Computed values

1. InP (thickness 1.4 µm, doping 2e16 cm⁻³): diode avalanche simulation with ionisation coefficients from HSE06-matched PBE bands and PBE phonons reverse bias at breakdown 57.2 V
2. 2H-BP with a thickness of 10 µm and a doping density of 1 × 10¹⁶ cm⁻³: VASP (PBE) reverse bias at breakdown 261 V, peak E-field at breakdown 1.02 MV/cm, electron drift velocity under breakdown conditions 1.03 10⁷ cm/s, ionization threshold energy of holes 3.14 eV
3. 10 µm thick 3C-C layer with a doping concentration of 2 × 10¹⁵ cm⁻³: VASP (mBJ) reverse bias at breakdown 2320 V, peak E-field at breakdown 2.64 MV/cm, ionization threshold energy of holes 7.11 eV
4. cubic (3C) GaN film 10 microns thick with a dopant density of 2 x 10^16 cm^-3: Quantum ESPRESSO (PBE) reverse bias at breakdown 288 V, log10 tunnel current at BV -2.77 A/cm², electron drift velocity under breakdown conditions 1.18 10⁷ cm/s
5. cubic (3C) BN film 10 microns thick with a dopant density of 1 x 10^16 cm^-3: VASP (mBJ) reverse bias at breakdown 3770 V, peak E-field at breakdown 5.10 MV/cm, electron drift velocity under breakdown conditions 1.44 10⁷ cm/s